Calculations on P42/n Ag4SiO4(110) on R-3c Al2O3(01-12) with r²SCAN+rVV10 yield a work per unit area to separate the interface into two free surfaces of 1.34 J m-2, a shortest film–substrate distance of 1.86 Å and an interface dipole Δ of -1.37 eV. As measured, the interface of InP with CdS has a valence band offset of 0.77 eV (in size, (100) face, crystalline CdS on InP(100), photoemission). Calculations on the InP/CdS heterojunction on InP(110) with HSE06 + spin-orbit coupling yield a valence band lineup (InP measured from CdS) of 0.909 eV, a theoretical energy gap of InP of 1.38 eV and a theoretical energy gap of CdS of 2.09 eV. With r²SCAN+rVV10, we obtain for PmPo(100) covered by Na(100) a work per unit area to separate the interface into two free surfaces of 0.408 J m-2, a shortest film–substrate distance of 3.07 Å and a ΔΦ (Na relative to PmPo) of -0.686 eV. Calculations on SiGe(110) covered by FePt(001) with r²SCAN+rVV10 (remark: this method failed a lab check: work of separation) yield a work per unit area to separate the interface into two free surfaces of 3.48 J m-2. With r²SCAN+rVV10 with HSE06 band edges, we obtain for Li2S(110) with a monoclinic MoO2(10-1) overlayer (remark: this method failed a lab check: a barrier's change between two metals on one substrate) an n-type Schottky barrier height of 2.64 eV and a p-type Schottky barrier height of 1.68 eV. Calculations on P63/mmc Hf(10-11) on I41/amd YPO4(110) with r²SCAN+rVV10 (remark: this method failed a lab check: work of separation) yield a work per unit area to separate the interface into two free surfaces of 1.52 J m-2. Calculations on Cu3Al(021) covered by TiAlN2(001) [rock salt (100)] with r²SCAN+rVV10 yield a work per unit area to separate the interface into two free surfaces of 2.20 J m-2, a shortest film–substrate distance of 2.12 Å and a ΔΦ (TiAlN2 relative to Cu3Al) of -3.08 eV. Calculations on Mo3Ga(110) covered by TbZn(110) with r²SCAN+rVV10 yield a work per unit area to separate the interface into two free surfaces of 3.74 J m-2, a shortest film–substrate distance of 2.60 Å and a ΔΦ (TbZn relative to Mo3Ga) of -0.263 eV. Calculations on Fm-3m NbN(100) on P42/mnm MgF2(100) with r²SCAN+rVV10 yield a shortest film–substrate distance of 2.22 Å and an interface dipole Δ of -0.714 eV. With r²SCAN+rVV10 with HSE06 band edges, we obtain for MoTeSe on MoTeS a conduction band lineup (MoTeSe measured from MoTeS) of 0.508 eV. Calculations on Zn2SnO4(010) [spinel (110)] deposited on CsBr(110) with r²SCAN+rVV10 with HSE06 band edges yield a valence band lineup (Zn2SnO4 measured from CsBr) of 0.827 eV and a conduction band lineup (Zn2SnO4 measured from CsBr) of -1.92 eV. With r²SCAN+rVV10 with HSE06 band edges, we obtain for P-3m1 MgAl2C2(0001) on Fd-3m ZnGa2O4(111) a valence band lineup (MgAl2C2 measured from ZnGa2O4) of 3.00 eV and a conduction band lineup (MgAl2C2 measured from ZnGa2O4) of 1.10 eV. With DFT-r2SCAN, we obtain for a Zr3Si2 contact on Si(111) an interfacial energy per unit area (γ_int) of 0.771 J m-2. With r²SCAN+rVV10, we obtain for MgB9N(0001) covered by YbIn(111) a shortest film–substrate distance of 2.42 Å and an interface dipole Δ of -1.13 eV. With r²SCAN+rVV10, we obtain for PbS(100) covered by SnO2(100) a work per unit area to separate the interface into two free surfaces of 0.386 J m-2, a shortest film–substrate distance of 2.76 Å and an interface dipole Δ of 1.05 eV. With r²SCAN+rVV10, we obtain for InP(110) covered by MgAl2O4(110) a work per unit area to separate the interface into two free surfaces of 1.11 J m-2, a shortest film–substrate distance of 2.16 Å and an interface dipole Δ of -0.390 eV. With r²SCAN+rVV10 with HSE06 band edges, we obtain for CdBr2(0001) [4H polytype] deposited on hexagonal CdS(10-10) a valence band lineup (CdBr2 measured from CdS) of -1.67 eV and a conduction band lineup (CdBr2 measured from CdS) of 0.0233 eV. Calculations on the amorphous Si0.7Ba0.3O1.7/GaN interface with r²SCAN with hybrid band edges (remark: a learned potential made the glass; this method failed a lab check: barrier for electrons) yield a conduction band lineup (Si0.7Ba0.3O1.7 measured from GaN) of 2.88 eV. Calculations on BaSiO3(001) covered by FeSe2(001) with r²SCAN+rVV10 yield a work per unit area to separate the interface into two free surfaces of 0.987 J m-2, a shortest film–substrate distance of 2.03 Å and an interface dipole Δ of 2.43 eV. Calculations on Mg2SiO4(010) covered by LaZn5(11-21) with r²SCAN+rVV10 (remark: this method failed a lab check: work of separation) yield a work per unit area to separate the interface into two free surfaces of 1.49 J m-2. Calculations on Tl2ZrO3 (Pnma) with DFT-r2SCAN yield a magnetization M of 0.00 μ_B/atom. With r²SCAN+rVV10, we obtain for KSmS2(0001) covered by Au(110), lattice match 3 a shortest film–substrate distance of 3.27 Å and an interface dipole Δ of 2.77 eV. With r²SCAN+rVV10, we obtain for monolayer SnS2 on Td-WTe2 a work of separation without relaxation of 0.233 J m-2, a monolayer–substrate separation of 3.43 Å, a WF of the contact of 4.68 eV and a change in E_vac after adding the 2D layer of 0.523 eV. Calculations on a graphite contact to 1L WSi2N4 with r²SCAN+rVV10 with HSE06 band edges (remark: this method failed a lab check: a barrier's change between two contacts, against spectra) yield an n-type Schottky barrier height of 1.60 eV and a p-type Schottky barrier height of 1.10 eV. With r²SCAN+rVV10, we obtain for trigonal GeO2(10-11) covered by TbZn(110) a shortest film–substrate distance of 2.24 Å and an interface dipole Δ of -0.595 eV. Calculations on Li2CN2(213) with a Ta2Ni(211) overlayer with r²SCAN+rVV10 with HSE06 band edges (remark: this method failed a lab check: a barrier's change between two metals on one substrate) yield an n-type Schottky barrier height of 1.86 eV and a p-type Schottky barrier height of 3.06 eV. Calculations on Pt(111) deposited on scheelite-structured SrMoO4(001) with r²SCAN+rVV10 with HSE06 band edges yield an n-type Schottky barrier height of 1.55 eV. Calculations on YIn(BO3)2 (R-3) with r²SCAN+rVV10 yield a r2SCAN+rVV10 work of adhesion Wad with Ag(001) of 0.74 J m-2, an interfacial energy γ with the silver (001) surface calculated using r2SCAN+rVV10 of 1.62 J m-2 and a wetting ratio Wad/2γ with Ag(001) (r²SCAN+rVV10) of 0.29. Calculations on the SrZrO3/SrZr0.75Sn0.25O3 heterojunction on LaLuO3(001) with a dielectric-dependent hybrid + spin-orbit coupling yield a valence band lineup (SrZrO3 measured from SrZr0.75Sn0.25O3) of 0.0415 eV, a theoretical energy gap of SrZrO3 of 5.83 eV and a theoretical energy gap of SrZr0.75Sn0.25O3 of 6.01 eV. With HSE06 + spin-orbit coupling, we obtain for Ge/Si0.5625Ge0.4375 on Si0.5625Ge0.4375(001) a conduction band lineup (Si0.5625Ge0.4375 measured from Ge) of -0.281 eV, a valence band lineup (Ge measured from Si0.5625Ge0.4375) of 0.590 eV, a theoretical energy gap of Ge of 0.672 eV and a theoretical energy gap of Si0.5625Ge0.4375 of 0.981 eV. With r²SCAN+rVV10, we obtain for P-6m2 WC(10-10) on Pm-3m NdCd(100) a work per unit area to separate the interface into two free surfaces of 3.61 J m-2, a shortest film–substrate distance of 2.33 Å and a ΔΦ (WC relative to NdCd) of 2.63 eV. With r²SCAN+rVV10 with HSE06 band edges, we obtain for RbLaSe2(0001) with a Cd(0001) overlayer (remark: this method failed a lab check: a barrier's change between two metals on one substrate) an n-type Schottky barrier height of 2.72 eV and a p-type Schottky barrier height of 0.153 eV.